formula	case	functional	remark	result
amorphous phase of In-Ga-Zn-O with 4:2:3 cation stoichiometry	O atom (bonded to 1 In, 1 Ga and 2 Zn; 3.05 Å from the defect) at interstitial H (charge -1; as a hydroxyl; nearest metals Zn at 2.4 Å, Zn at 2.6 Å, Ga at 2.7 Å, In at 2.8 Å and In at 2.8 Å)	HSE06 on r2SCAN geometries	such values missed their lab check; a learned potential made the glass; metals trap two of the electrons, and in HSE06 such forms are almost never as stable as charge +1	electric quadrupole coupling constant C_Q of the O-17 nucleus 1.55 MHz
amorphous phase of InGaZnO₄ (270 K/ps quench)	O atom (bonded to 2 Ga and 1 Zn; 2.63 Å from the defect) at interstitial H (charge +1; as a hydroxyl; nearest metals Ga at 2.3 Å, Zn at 2.5 Å, Zn at 2.6 Å, Ga at 2.6 Å and Zn at 2.8 Å)	LAK on r2SCAN geometries	such values missed their lab check; a learned potential made the glass; includes a lasting rearrangement of the glass	electric quadrupole coupling constant C_Q of the O-17 nucleus 4.39 MHz
amorphous phase of In-Ga-Zn-O with 1:3:2 cation stoichiometry	O atom (of a hydroxyl; neighbours Ga at 1.94 Å (which has 5 O), Ga at 2.00 Å (5 O); H at 0.971 Å; 0.97 Å from the defect) at an O vacancy holding two H (charge +2; as one H on metal and a hydroxyl; the missing O was bonded to 1 In, 1 Ga and 2 Zn; nearest metals Ga at 1.7 Å, Zn at 2.1 Å, Zn at 2.3 Å, In at 2.8 Å and Ga at 3.5 Å)	r²SCAN	such values missed their lab check; a learned potential made the glass	electric quadrupole coupling constant C_Q of the O-17 nucleus 7.61 MHz; electric-field-gradient (EFG) asymmetry η 0.63
amorphous InGaO_x (In/Ga = 1/1)	O atom (bonded to 4 In at 2.12 to 2.30 Å), sample 3, generated by quenching, no defect introduced	r²SCAN	such values missed their lab check; a learned potential made the glass	electric quadrupole coupling constant C_Q of the O-17 nucleus 1.55 MHz; electric-field-gradient (EFG) asymmetry η 0.58
amorphous In-Ga oxide (In:Ga = 2:1)	O atom (bonded to 3 In and 1 Ga at 1.94 to 2.24 Å), defect-free, quenched sample 2	r²SCAN	such values missed their lab check; a learned potential made the glass	electric quadrupole coupling constant C_Q of the O-17 nucleus 2.41 MHz; electric-field-gradient (EFG) asymmetry η 0.57
amorphous phase of In-Ga-Zn-O with 3:1:2 cation stoichiometry	O atom (bonded to 2 In and 1 Ga; 2.63 Å from the defect) at an O vacancy holding one H (charge +1; as H on metal; the missing O was bonded to 3 In and 1 Zn; nearest metals Zn at 1.8 Å, In at 2.1 Å, In at 2.5 Å, In at 2.6 Å and Zn at 3.6 Å)	r²SCAN	such values missed their lab check; a learned potential made the glass	electric quadrupole coupling constant C_Q of the O-17 nucleus 4.64 MHz; electric-field-gradient (EFG) asymmetry η 0.35
amorphous In-Ga-Zn oxide (In:Ga:Zn = 3:2:1)	O atom (bonded to 3 In; 3.30 Å from the defect) at interstitial H (charge +1; as a hydroxyl; nearest metals Ga at 2.4 Å, Ga at 2.7 Å, In at 2.8 Å, Ga at 3.1 Å and Ga at 3.4 Å)	r²SCAN	such values missed their lab check; a learned potential made the glass	electric quadrupole coupling constant C_Q of the O-17 nucleus 4.20 MHz; electric-field-gradient (EFG) asymmetry η 0.56
amorphous GaZnO_x (Ga/Zn = 1/5)	O atom (bonded to 4 Zn; to 5 Zn without the defect; 3.94 Å from the defect) at an O vacancy holding one H (charge -1; as H on metal; the missing O was bonded to 4 Zn; nearest metals Zn at 1.8 Å, Zn at 1.8 Å, Zn at 2.2 Å, Zn at 2.7 Å and Zn at 3.3 Å)	HSE06 on r2SCAN geometries	such values missed their lab check; a learned potential made the glass; metals trap two of the electrons, and in HSE06 such forms are almost never as stable as charge +1; the sign means little, as η is near 1	electric quadrupole coupling constant C_Q of the O-17 nucleus -1.99 MHz
amorphous phase of In-Ga-Zn-O with 1:1:4 cation stoichiometry	O atom (bonded to 2 In and 2 Zn; to 1 In and 3 Zn without the defect; 2.70 Å from the defect) at an O vacancy (charge +2; the missing O was bonded to 2 In, 1 Ga and 1 Zn; nearest metals In at 1.9 Å, Zn at 2.0 Å, Ga at 2.4 Å, In at 2.6 Å and Zn at 3.2 Å)	LAK on r2SCAN geometries	such values missed their lab check; a learned potential made the glass; the sign means little, as η is near 1	electric quadrupole coupling constant C_Q of the O-17 nucleus -2.39 MHz
amorphous Ga-Zn oxide (Ga:Zn = 1:2)	O atom (bonded to 1 Ga and 2 Zn; 3.15 Å from the defect) at interstitial H (charge -1; as a hydroxyl; nearest metals Ga at 2.3 Å, Ga at 2.5 Å, Ga at 2.6 Å, Zn at 3.1 Å and Zn at 3.1 Å)	r²SCAN	such values missed their lab check; a learned potential made the glass; metals trap two of the electrons, and in HSE06 such forms are almost never as stable as charge +1	electric quadrupole coupling constant C_Q of the O-17 nucleus 4.62 MHz; electric-field-gradient (EFG) asymmetry η 0.09
amorphous form of In₂O₃	O atom (bonded to 4 In at 2.13 to 2.35 Å) (the lower in coupling of 2 such), sample 1, generated by quenching, no defect introduced	HSE06 on r2SCAN geometries	such values missed their lab check; a learned potential made the glass	electric quadrupole coupling constant C_Q of the O-17 nucleus -2.20 MHz
amorphous phase of In-Ga-Zn-O with 3:1:1 cation stoichiometry	O atom (bonded to 2 In and 1 Ga; 2.62 Å from the defect) at interstitial H (charge -1; as H on metal; nearest metals In at 1.8 Å, In at 2.2 Å, Ga at 2.6 Å, In at 2.8 Å and In at 3.4 Å)	LAK on r2SCAN geometries	such values missed their lab check; a learned potential made the glass; usually not the lowest form at this charge; includes a lasting rearrangement of the glass	electric quadrupole coupling constant C_Q of the O-17 nucleus 5.07 MHz
amorphous InGaO_x (In/Ga = 1/2)	O atom (bonded to 2 In and 2 Ga; to 2 In and 1 Ga without the defect; 3.99 Å from the defect) at interstitial H (charge -1; as a hydroxyl; nearest metals Ga at 2.5 Å, In at 2.6 Å, Ga at 2.7 Å, In at 2.7 Å and In at 3.5 Å)	HSE06 on r2SCAN geometries	such values missed their lab check; a learned potential made the glass; metals trap two of the electrons, and in HSE06 such forms are almost never as stable as charge +1; includes a lasting rearrangement of the glass	electric quadrupole coupling constant C_Q of the O-17 nucleus 2.67 MHz
amorphous InGaO_x (In/Ga = 3/1)	O atom (bonded to 2 In and 2 Ga; 3.73 Å from the defect) at an O vacancy (charge +2; the missing O was bonded to 1 In and 2 Ga; nearest metals Ga at 2.1 Å, In at 2.3 Å, Ga at 2.8 Å, In at 3.4 Å and Ga at 3.4 Å)	r²SCAN	such values missed their lab check; a learned potential made the glass; includes a lasting rearrangement of the glass; the sign means little, as η is near 1	electric quadrupole coupling constant C_Q of the O-17 nucleus 2.13 MHz; electric-field-gradient (EFG) asymmetry η 0.95
amorphous phase of In-Ga-Zn-O with 1:2:1 cation stoichiometry	O atom (bonded to 2 In and 2 Ga; 3.47 Å from the defect) at an O vacancy holding one H (charge -1; as H on metal; the missing O was bonded to 1 In, 2 Ga and 1 Zn; nearest metals Ga at 1.8 Å, In at 2.0 Å, In at 2.2 Å, Zn at 2.5 Å and In at 3.2 Å)	HSE06 on r2SCAN geometries	such values missed their lab check; a learned potential made the glass; the structure isn't a minimum in HSE06; metals trap two of the electrons, and in HSE06 such forms are almost never as stable as charge +1; the sign means little, as η is near 1	electric quadrupole coupling constant C_Q of the O-17 nucleus 2.92 MHz